When a neutral interstitial H atom (H_i) in orthorhombic SnHfSi2O8 in Cmmm (relative to the pure elements, supercell of 48 atoms) is calculated with OFR2 (remark: doubtful: it includes the strain energy of another functional's geometry), the E_f is 2.12 eV.
When the neutral Zn vacancy (V_Zn) in tetragonal ordered Mg0.5Zn0.5La2 in P4/mmm (relative to the pure elements, supercell of 24 atoms) is calculated with r2SCAN+SOC (remark: doubtful: it includes the strain energy of another functional's geometry), the E_f is 1.18 eV.